Computed values

Ta4W3Rh intermetallic (space group Pmmm) / DFT (r2SCAN) / average QTAIM charge of Ta 0.86 e / average QTAIM charge of W -0.71 e / average QTAIM charge of Rh -1.31 e
LaZn3P3 (space group P63/m) / DFT (r2SCAN) / average QTAIM charge of La 1.74 e / average QTAIM charge of Zn 0.60 e / average QTAIM charge of P -1.17 e
Cu3P4O14 (space group P-1) / DFT (r2SCAN) / average QTAIM charge of Cu 1.51 e / average QTAIM charge of P 3.87 e / average QTAIM charge of O -1.43 e
La4Al5Br2 (space group Cmmm) / DFT (r2SCAN) / average QTAIM charge of La 1.40 e / average QTAIM charge of Al -0.79 e / average QTAIM charge of Br -0.82 e
SrAg12 intermetallic (space group I4/mmm) / DFT (r2SCAN) / average QTAIM charge of Sr 1.44 e / average QTAIM charge of Ag -0.12 e
V3Co2Ga2 intermetallic (space group R-3m) / DFT (r2SCAN) / average QTAIM charge of V 0.66 e / average QTAIM charge of Co -0.70 e / average QTAIM charge of Ga -0.29 e
KSmTe2 (space group R-3m) / r²SCAN+rVV10 / average QTAIM charge of K 0.79 e / average QTAIM charge of Sm 1.78 e / average QTAIM charge of Te -1.29 e
Mg3Pd intermetallic (space group Pmmn) / DFT (r2SCAN) / average QTAIM charge of Mg 1.40 e / average QTAIM charge of Pd -4.21 e
WTiCaBa3O9 (space group P63mc) / DFT (r2SCAN) / average QTAIM charge of Ba 1.62 e / average QTAIM charge of Ca 1.58 e / average QTAIM charge of Ti 2.24 e / average QTAIM charge of W 3.09 e / average QTAIM charge of O -1.31 e
HfHg3Se2Cl6 (space group P21/c) / r²SCAN+rVV10 / average QTAIM charge of Hg 0.58 e / average QTAIM charge of Hf 2.50 e / average QTAIM charge of Se -0.12 e / average QTAIM charge of Cl -0.67 e
SrCu4Sn12 intermetallic (space group Im-3) / DFT (r2SCAN) / average QTAIM charge of Sr 1.38 e / average QTAIM charge of Cu -0.43 e / average QTAIM charge of Sn 0.03 e
barium rhodium silicide (BaRh2Si9) (space group C2/c) / DFT (r2SCAN) / average QTAIM charge of Ba 1.32 e / average QTAIM charge of Rh -1.07 e / average QTAIM charge of Si 0.09 e
Y9Mg4Pt intermetallic (space group P63/mmc) / DFT (r2SCAN) / average QTAIM charge of Y 0.74 e / average QTAIM charge of Mg -0.90 e / average QTAIM charge of Pt -3.08 e
V2O5 (space group P1) / r²SCAN+rVV10 / average QTAIM charge of V 2.28 e / average QTAIM charge of O -0.91 e
MnNi2 (space group C2/m) / DFT (r2SCAN) / average QTAIM charge of Mn 0.62 e / average QTAIM charge of Ni -0.31 e
Ac3AgSiS7 (space group P63) / DFT (r2SCAN) / average QTAIM charge of Ag 0.25 e / average QTAIM charge of Ac 2.11 e / average QTAIM charge of Si 2.71 e / average QTAIM charge of S -1.33 e
Ru2Ga intermetallic (space group I4/mmm) / DFT (r2SCAN) / average QTAIM charge of Ru -0.16 e / average QTAIM charge of Ga 0.33 e
rubidium cerium scandium selenide (Rb4Ce3ScSe8) (space group R-3m) / r²SCAN+rVV10 / average QTAIM charge of Rb 0.79 e / average QTAIM charge of Ce 1.81 e / average QTAIM charge of Sc 1.85 e / average QTAIM charge of Se -1.30 e
SrMg5In2 (space group Immm) / DFT (r2SCAN) / average QTAIM charge of Sr 1.36 e / average QTAIM charge of Mg 1.02 e / average QTAIM charge of In -3.24 e
Bi2GeO5 (space group C2/c) / DFT (r2SCAN) / average QTAIM charge of Bi 2.02 e / average QTAIM charge of Ge 2.45 e / average QTAIM charge of O -1.30 e
ordered Hf0.5Ti2.5C2 (space group C2/m) / DFT (r2SCAN) / average QTAIM charge of Hf 1.95 e / average QTAIM charge of Ti 1.30 e / average QTAIM charge of C -2.11 e
NbCuGa (space group P21/m) / DFT (r2SCAN) / average QTAIM charge of Nb 0.66 e / average QTAIM charge of Cu -0.21 e / average QTAIM charge of Ga -0.45 e
cesium copper manganese chloride (Cs3Cu2MnCl9) (space group P-3m1) / r²SCAN+U+rVV10 / average QTAIM charge of Cs 0.86 e / average QTAIM charge of Cu 0.93 e / average QTAIM charge of Mn 1.52 e / average QTAIM charge of Cl -0.66 e
Ru3PdGa4 intermetallic (space group Pmmm) / DFT (r2SCAN) / average QTAIM charge of Ru -0.59 e / average QTAIM charge of Pd -0.56 e / average QTAIM charge of Ga 0.58 e